First-principles data

Q: What does r²SCAN give for V_O near the a-SiO<sub>2</sub>/a-InGaZnO<sub>4</sub> interface (5.6 Å into the amorphous SiO2 from interface 1) (remark: one site in one model; one charge is only metastable; a lower state of another sort isn't counted; the same calculation in HSE06 missed its lab check)?
A: The ε(+2/+1) − E<sub>VBM</sub>, a-InGaZnO<sub>4</sub> is 2.42 eV.